First-principles data

r2SCAN+rVV10 gives the Ta(110) surface carrying 4.3 adsorbed chlorine atoms per nm², with no termination before adsorption (0.92 nm^2 surface supercell) (remark: from a provisional projection) a mean Cl-Ta ICOHP for added Cl bonded to 3 Ta of -2.48 eV and a mean Cl-Ta bond order (ICOBI) for added Cl bonded to 3 Ta of 0.34.